Calculated properties

We ran HISS on an isolated sheet of Cl6 Cu2 Mo1 and found that its calculated energy separation between the highest filled and lowest empty states is 1.527 eV and its largest atomic spin magnetic moment is 1.618 μ_B.
When the (11-20) surface of InBi (P-6m2) (5.1 Å film) is calculated with HSE06 hybrid DFT (remark: doubtful), the electronic density of states near the Fermi level (within about 0.2 eV) is 0.464 states/eV per atom.
When neutral antisite selenium on the sulfur sublattice (site 1 of 5) in Cd1 S5 Se1 Zn5 (Cm, monoclinic) (simulation box of 36 atoms) is calculated with optB88-vdW, the calculated largest energy gap near the Fermi level is 1.302 eV and the calculated energy separation between the highest filled and lowest empty states is 1.302 eV.
We ran AM05 on neutral antisite tin on the germanium sublattice (site 1 of 3) in Ge4 O9 Sn1 (C2, monoclinic) (28-site supercell, all Δμ = 0 relative to the elemental phases) (remark: doubtful: it includes the strain energy of another functional's geometry) and found that its formation energy is 0.60 eV.
We ran PBEsol+DMFT on Ni2 V1 Zn1 (Cmmm, orthorhombic) and found that its maximum long-time d-shell magnetic moment in the paramagnetic phase is 0.352 μ_B, its maximum equal-time d-shell moment is 1.940 μ_B and its quasiparticle mass enhancement is 1.421.
We ran r²SCAN+rVV10 on a neutral Rb vacancy in Rb2MgMnF6 (P4/mmm) (30-atom cell, from the pure elements) (remark: not the ground state) and found that its formation energy is 4.01 eV.
We ran v2-sregTM on B2 RuAl (Pm-3m) and found that its electronic density of states near the Fermi level (within about 0.4 eV) is 0.761 states/eV per atom.
We ran DFT (PBEsol) on C1 Ca2 Fe2 N1 P2 (Imma, orthorhombic) and found that its electronic density of states near the Fermi level (within about 0.4 eV) is 0.583 states/eV per atom, its spin polarization P close to the Fermi level is -24.84 %, its largest atomic spin magnetic moment is 0.380 μ_B and its ΔH_mix relative to CaFePN (P4/nmm) and CaFePC (P4/nmm) is -4.558 meV atom⁻¹.
We ran DFT-LDA on a (100) thin film of Mg2 Ru2 Sn1 (approximately 10 Å thick, indexed in the ordered unit cell, with Cd on the outermost Mg sites) and found that its magnetic moment is 0.00 Bohr magnetons per atom.
When a neutral interstitial hydrogen atom in Ca1 Cu4 Mg8 (C2/m, monoclinic) (26-site supercell, all Δμ = 0 relative to the elemental phases) is calculated with TM (remark: doubtful: it includes the strain energy of another functional's geometry), the formation energy is -0.38 eV.
We ran PET-OMAD-S (machine-learned potential) on Br6 Cs1 Pb2 Rb1 (P4/mmm, tetragonal) and found that its ΔH_mix relative to CsPbBr3 (Pm-3m) and RbPbBr3 (Pm-3m) is -0.038 meV atom⁻¹.
When MgZn2Al2 (I4/mmm) is calculated with PET-MAD-S 1.6 (machine-learned potential), the Hill shear modulus is 26.47 GPa, the E_VRH is 70.70 GPa, the stiffness matrix element C11 is 93.57 GPa, the stiffness matrix element C12 is 73.40 GPa, the stiffness matrix element C13 is 38.12 GPa and the stiffness matrix element C33 is 161.1 GPa.